Computed values

1. Bi₅Ga₆Sb (Cm): DFT-PBEsol (remark: doubtful) average DOS within approximately ±0.4 eV of the Fermi level 0.093 states/eV per atom
2. NbSe₄W (P3̄m1), -0.8% biaxial strain in the (0001) plane: GFN1-xTB (tight binding) average DOS within approximately ±0.4 eV of the Fermi level 0.595 states/eV per atom, E(ε) − E(0) 1.024 meV per atom, direction-averaged in-plane stress σ_ip (positive for tension) -1.203 GPa